Computed values

formula  symmetry  method  result
BiGaCl6  No. 148  HSE06  C33 55.81 GPa; C44 26.20 GPa; Voigt-Reuss-Hill Poisson ratio ν_VRH 0.212; polycrystalline P-wave velocity 3.441 km s⁻¹; polycrystalline transverse sound velocity 2.081 km s⁻¹; Debye temperature from elastic wave velocities 232.7 K
CrFe3S6  No. 148  N12  electronic DOS in a window of about ±0.2 eV centered on the Fermi energy 0.842 states/eV per atom; spin polarisation of the electronic states near the Fermi level 20.74 %; maximum local spin moment 1.607 Bohr magnetons